Computed values

[DFT (PBE)] orthorhombic Cu₂NiO₄ [Imma, orthorhombic]: density = 5.828 g/cm³, mean distance to the nearest neighbour = 1.930 Å, lattice constant a = 5.661 Å, lattice constant b = 5.725 Å, lattice constant c = 8.784 Å, mean distance from Ni to its 4 nearest neighbours = 1.919 Å
[DFT (PBE)] Ga3PN2 [Cmc21]: density = 5.193 g/cm³, mean distance to the nearest neighbour = 2.053 Å, lattice constant a = 10.33 Å, lattice constant b = 5.933 Å, lattice constant c = 5.595 Å, mean distance from P to its 4 nearest neighbours = 2.346 Å
[DFT (PBEsol)] orthorhombic Ca₃MgOF₆ [Pmn2₁, orthorhombic]: density = 3.111 g/cm³, mean distance to the nearest neighbour = 2.131 Å, lattice constant a = 7.559 Å, lattice constant b = 5.295 Å, lattice constant c = 7.322 Å, mean distance from Mg to its 7 nearest neighbours = 2.229 Å
[DFT (PBE)] Pt10AuAlAs2 [Pmmm]: density = 16.86 g/cm³, mean distance to the nearest neighbour = 2.591 Å, lattice constant a = 3.981 Å, lattice constant b = 7.281 Å, lattice constant c = 7.899 Å, mean distance from As to its 8 nearest neighbours = 2.549 Å
[DFT (r2SCAN)] NaLi3PbO4 [P-1]: density = 5.255 g/cm³, mean distance to the nearest neighbour = 1.987 Å, lattice constant a = 5.559 Å, lattice constant b = 6.250 Å, lattice constant c = 6.373 Å, mean distance from Na to its nearest neighbour = 2.270 Å
[DFT (r2SCAN)] orthorhombic TaNbW₁₂ [Cmmm, orthorhombic]: density = 18.14 g/cm³, mean distance to the nearest neighbour = 2.741 Å, lattice constant a = 4.510 Å, lattice constant b = 31.61 Å, lattice constant c = 3.184 Å, mean distance from Nb to its 8 nearest neighbours = 2.787 Å
[DFT (PBE)] MgZnSnO4 [Pmc21]: density = 5.426 g/cm³, mean distance to the nearest neighbour = 1.979 Å, lattice constant a = 3.237 Å, lattice constant b = 5.294 Å, lattice constant c = 9.730 Å, mean distance from Mg to its 6 nearest neighbours = 2.215 Å
[DFT (PBE)] monoclinic Y₄Bi₂NbSbO₁₄ [C2/m, monoclinic]: density = 6.478 g/cm³, mean distance to the nearest neighbour = 2.124 Å, lattice constant a = 13.25 Å, lattice constant b = 7.493 Å, lattice constant c = 7.667 Å, β of the conventional cell = 125.3 °
[DFT (PBEsol)] cubic ZnHg₃S₄ [P4̄3m, cubic]: density = 6.942 g/cm³, mean distance to the nearest neighbour = 2.416 Å, lattice constant a = 5.751 Å, mean distance from Hg to its 4 nearest neighbours = 2.545 Å, mean distance from Zn to its 4 nearest neighbours = 2.339 Å
[DFT (PBE)] NiPt5GeSi5 [Pm]: density = 11.80 g/cm³, mean distance to the nearest neighbour = 2.441 Å, lattice constant a = 6.023 Å, lattice constant b = 3.463 Å, lattice constant c = 8.421 Å, β of the conventional cell = 91.79 °
[DFT (PBEsol)] cubic KRbCrF₆ [F4̄3m, cubic]: density = 3.342 g/cm³, mean distance to the nearest neighbour = 2.079 Å, lattice constant a = 8.328 Å
[DFT (PBEsol)] tetragonal EuLuV₂Se₈ [I4̄m2, tetragonal]: density = 5.436 g/cm³, mean distance to the nearest neighbour = 2.357 Å, lattice constant a = 9.326 Å, lattice constant c = 7.451 Å, mean distance from Eu to its 8 nearest neighbours = 2.993 Å, mean distance from Lu to its 8 nearest neighbours = 2.906 Å
[DFT (PBEsol)] rhombohedral Li₂Sr₆SbAsO₁₂ [R3̄, rhombohedral]: density = 5.206 g/cm³, mean distance to the nearest neighbour = 2.095 Å, lattice constant a = 9.630 Å, lattice constant c = 11.06 Å, mean distance from Sb to its 6 nearest neighbours = 2.002 Å, mean distance from As to its 6 nearest neighbours = 1.883 Å
[DFT (PBE)] orthorhombic InGa₂As₃ [Cmc2₁, orthorhombic]: density = 5.171 g/cm³, mean distance to the nearest neighbour = 2.516 Å, lattice constant a = 4.150 Å, lattice constant b = 21.70 Å, lattice constant c = 6.831 Å, mean distance from As to its 4 nearest neighbours = 2.556 Å
[DFT (PBEsol)] monoclinic Al₂PAs [Pm, monoclinic]: density = 3.071 g/cm³, mean distance to the nearest neighbour = 2.396 Å, lattice constant a = 6.820 Å, lattice constant b = 3.942 Å, lattice constant c = 9.648 Å, β of the conventional cell = 90.04 °
[PBE+D3(BJ)] MoWSe6 [P4cc]: density = 5.676 g/cm³, mean distance to the nearest neighbour = 2.351 Å, lattice constant a = 6.190 Å, lattice constant c = 11.51 Å, mean distance from W to its 5 nearest neighbours = 2.416 Å, mean distance from Mo to its 5 nearest neighbours = 2.419 Å
[DFT (PBEsol)] hexagonal Y₃LuHf₈Zr₄ [P6̄m2, hexagonal]: density = 9.926 g/cm³, mean distance to the nearest neighbour = 3.125 Å, lattice constant a = 6.475 Å, lattice constant c = 10.30 Å, mean distance from Lu to its 12 nearest neighbours = 3.249 Å, mean distance from Y to its 12 nearest neighbours = 3.255 Å
[DFT (r2SCAN)] cubic KP₂ [Fd3̄m, cubic]: density = 2.777 g/cm³, mean distance to the nearest neighbour = 2.934 Å, lattice constant a = 7.848 Å, mean distance from P to its 6 nearest neighbours = 2.775 Å
[DFT (PBE)] orthorhombic Rb₂K₂SeS₄ [Cmm2, orthorhombic]: density = 2.514 g/cm³, mean distance to the nearest neighbour = 2.798 Å, lattice constant a = 9.374 Å, lattice constant b = 9.542 Å, lattice constant c = 6.739 Å, mean distance from Rb to its 7 nearest neighbours = 3.424 Å
[DFT (PBE)] rhombohedral Ba₃Mg₂ZnB₃O₉F₃ [R3, rhombohedral]: density = 4.302 g/cm³, mean distance to the nearest neighbour = 1.764 Å, lattice constant a = 8.953 Å, lattice constant c = 12.67 Å, mean distance from Zn to its 5 nearest neighbours = 2.077 Å, mean distance from Mg to its 5 nearest neighbours = 2.019 Å
[DFT (PBE)] Ge3Sn3N8 [R-3m]: density = 6.808 g/cm³, mean distance to the nearest neighbour = 2.060 Å, lattice constant a = 6.162 Å, lattice constant c = 15.27 Å, mean distance from Sn to its 4 nearest neighbours = 2.115 Å
[DFT (PBEsol)] cubic Si₇Ge [P4̄3m, cubic]: density = 2.734 g/cm³, mean distance to the nearest neighbour = 2.364 Å, lattice constant a = 5.468 Å, mean distance from Si to its 4 nearest neighbours = 2.364 Å, mean distance from Ge to its 4 nearest neighbours = 2.395 Å
[DFT (PBEsol)] rhombohedral Sb₂MnFeO₆ [R3, rhombohedral] (remark: not the ground state): density = 6.286 g/cm³, mean distance to the nearest neighbour = 1.970 Å, lattice constant a = 5.481 Å, lattice constant c = 13.72 Å, mean distance from Sb to its 6 nearest neighbours = 2.360 Å
[DFT (r2SCAN)] orthorhombic SnW₃O₈ [Immm, orthorhombic]: density = 9.630 g/cm³, mean distance to the nearest neighbour = 1.997 Å, lattice constant a = 5.866 Å, lattice constant b = 6.751 Å, lattice constant c = 6.950 Å, mean distance from Sn to its 6 nearest neighbours = 2.084 Å